First-principles data

DFT-PBEsol run on rutile SnO2 (remark: without LO-TO splitting) finished: highest zone-center phonon frequency = 733 cm-1; vs experiment: highest zone-centre phonon 776 cm⁻¹ (rutile, B2g Raman)
DFT-PBEsol run on Zn4YSr (No. 71) finished: elastic Debye temperature = 262.6 K
DFT (r2SCAN) run on ZrTi2GeO8 (Pmmm) finished: density = 4.957 g/cm³, mean distance to the nearest neighbour = 1.949 Å, lattice constant a = 3.014 Å, lattice constant b = 6.563 Å, lattice constant c = 6.564 Å, mean distance from Zr to its 6 nearest neighbours = 2.045 Å
SG4 run on La3O4I (No. 123) finished: mean electron effective mass = 2.46 m_e
DFT-PBEsol run on IrCu3 (Pm-3m) finished: phonon-limited resistivity at 300 K = 10.4 μΩ cm
DFT-PBEsol run on TaTiGe (No. 129) finished: density of states within about 0.4 eV of the Fermi level = 0.610 states/eV per atom, highest zone-centre vibration of the computed cell = 278.4 cm⁻¹
DFT (r2SCAN) run on MgNaRbO2 (No. 15), -1.5% biaxial strain in the (001) plane finished: lattice constant a = 6.639 Å, lattice constant b = 9.938 Å, lattice constant c = 5.500 Å, density = 3.524 g/cm³, mean distance to the nearest neighbour = 2.220 Å, shortest distance from Rb to its first shell of neighbours = 2.934 Å
DFT-PBEsol run on Sc2GaN3 (P3m1) (remark: without LO-TO splitting) finished: highest zone-center phonon frequency = 668 cm-1
DFT (r2SCAN) run on AlInLi2Se4 (No. 121) finished: hole mass (harmonic mean over directions) = 1.159 m_e
rev-vdW-DF2 run on CaAs2S4 (No. 166) finished: volume = 21.2 Å³/atom
DFT (r2SCAN) run on Ca2SnTe3 (Immm), -2% uniaxial strain along [010] (remark: without LO-TO splitting) finished: highest zone-center phonon frequency = 189 cm-1
DFT-PBEsol run on WGe (No. 198), -4.5% uniaxial strain along [111] finished: lowest optical phonon at the zone centre (negative if imaginary) = 87.14 cm⁻¹